[r²SCAN] AuNaF4 [I4/mcm], neutral Na self-interstitial, 24-atom supercell, referenced to the pure elements (remark: doubtful: it includes the strain energy of another functional's geometry): defect formation energy = -2.50 eV
[PBEsol] SnZrBa2O6 [P4/mmm]: Hill shear modulus = 96.20 GPa, E_VRH = 240.1 GPa, elastic stiffness constant C11 = 286.9 GPa, elastic stiffness constant C12 = 107.4 GPa, elastic stiffness constant C13 = 85.21 GPa, elastic stiffness constant C33 = 300.0 GPa
[PBEsol] YGa3N4 [P-43m], Cd atom occupying an Y lattice site, 1 out of 4: computed widest DOS gap near the Fermi level E_F = 1.182 eV, computed HOMO-LUMO gap = 0.000 eV
[PBEsol] ZrNbO4 [P-4m2], -2.4% biaxial strain in the (001) plane: a-axis length = 3.473 Å, unit cell dimension c = 5.132 Å
[PBE] CsCl-type CsI [Pm-3m], (110) surface, 12.7 Å film: VBM depth below vacuum = 4.93 eV; vs experiment: CsI (Pm-3m): ionisation energy = 6.4 eV (photoemission threshold)
[PBEsol] TlCu2Te2(100) [I4/mmm], slab thickness = 7.8 Å: specific surface energy = 0.37 J/m^2
[HSE06@PBE] AgLiF2 [Pmn2_1]: computed band gap E_g = 2.93 eV
[LDA] TiVO3 [R3c]: largest local spin magnetic moment μ_spin = 1.117 μ_B
[r²SCAN] Hg3S2Te(11-20) [P3m1], slab thickness = 6.6 Å: average distance from each atom to its closest neighbor = 2.562 Å, vertical distance between the film's topmost and bottommost nuclei = 5.149 Å, shortest interatomic distance = 2.478 Å
[PBE] CeS, (110) thin film, about 10 Å thick, with manganese in place of the outermost cerium (remark: doubtful): total magnetic moment per atom = 0.48 Bohr magnetons per atom
[PET-OMat-S (machine-learned potential)] CuScAsCl [R3m] (remark: doubtful: it includes the strain energy of another functional's geometry): E_form = -0.76 eV atom⁻¹
[PET-OMat-S (machine-learned potential)] NiFeCeSi [Cmcm]: volume = 16.2 Å³ per atom
[PBE+D3(BJ)] MoNb3S8 [R3m], atomically thin sheet, layer count 2: average distance from each atom to its closest neighbor = 2.435 Å, distance between the outermost atomic planes = 9.083 Å, average interlayer spacing = 5.906 Å
[r²SCAN] HgZnMg2STe3 [Pmm2]: ω_max(Γ) of the simulation cell = 328.3 cm-1
[r²SCAN] Al2InP2As [Imm2]: volume = 22.9 Å³ per atom
[PET-OMat-S (machine-learned potential)] half-Heusler NiHfSi(110), slab thickness = 8.1 Å: specific surface energy = 2.22 J/m^2